First-principles data

PtPdTe4 [P2_1/c, #14] was studied in AM05, where its computed energy gap equals 0.00 eV. MoSn3Se8 [P-3m1] was studied in HSE06, where its computed energy gap equals 0.00 eV. Within PBE, MgLi2 [Fd-3m, #227] (-1% biaxial strain in the (001) plane) is found to have an electronic DOS in a window of about ±0.2 eV centered on the Fermi energy of 0.524 states/eV per atom. Within PET-OMAD-S (machine-learned potential), SiGe [Pmma, #51] is found to have a formation enthalpy of 0.01 eV/atom. MgZn2O3 [P3m1, #156] (at 6 GPa) was studied in PBE, where its unit-cell parameter a equals 3.224 angstrom, its cell length c equals 7.852 angstrom, its D_calc equals 4.770 g/cc, its nearest-neighbor distance averaged over all atoms equals 1.966 angstrom, its smallest first-neighbour distance of oxygen equals 1.958 angstrom and its longest O–neighbour distance in the first coordination sphere equals 1.979 angstrom. Bi2Sc4InGaN8 [Cmmm, #65] was studied in SevenNet-0 (machine-learned potential) (remark: without LO-TO splitting), where its maximum zone-center phonon frequency (no LO-TO splitting) equals 556 cm^-1. Sn3SiO8 [Immm, #71] was studied in r²SCAN, where its volume per atom equals 11.0 Å³ per atom. Within PET-OMat-S (machine-learned potential), ScGaAl2N4 [Pm, #6] is found to have an incompressibility of 168 GPa. tantalum disulphide [Pnnm, #58] (on the lattice of RuS2) was studied in PBEsol, where its nearest-neighbor distance averaged over all atoms equals 2.270 angstrom and its average distance from the Ta site to its 6 nearest neighbors equals 2.316 angstrom. Within PBEsol, rocksalt titanium(III) nitride (+1% biaxial strain in the (110) plane) is found to have an electronic DOS in a window of about ±0.2 eV centered on the Fermi energy of 0.411 states/eV per atom, a Fermi-surface average of v_F of 7.174 10⁵ m/s, a total energy per atom referenced to zero strain of 3.361 meV/atom and an average in-plane stress (tensile positive) of 5.978 GPa. GeBiSbS4 [I-4m2, #119] was studied in LDA, where its D_calc equals 5.564 g/cc, its nearest-neighbor distance averaged over all atoms equals 2.685 angstrom, its unit-cell parameter a equals 5.450 angstrom, its cell length c equals 10.68 angstrom and its average distance from the S site to its first coordination shell equals 2.718 angstrom. Within revTPSS, PbSi4Ge5 [I-4m2, #119] (+2% biaxial strain in the (001) plane, other dimensions held) is found to have an electronic DOS in a window of about ±0.2 eV centered on the Fermi energy of 0.051 states/eV per atom. Within PBEsol, RuCoPtAg [Pmmm, #47] is found to have a volume per atom of 14.0 Å³ per atom. IrNiSi4 [R-3m, #166] was studied in MACE-MPA-0 (machine-learned potential), where its formation enthalpy equals -0.42 eV/atom. Within PBEsol, titanium orthosilicate [P6_3, #173] (remark: doubtful) is found to have a directional harmonic mean hole mass ⟨1/m_h*⟩⁻¹ of 1.780 m₀. When La2O3 (P-3m1) is measured, the band gap is 5.5 eV. hexagonal La2O3 [P-3m1] was studied in GW (G0W0@PBE), where its computed energy gap equals 5.19 eV.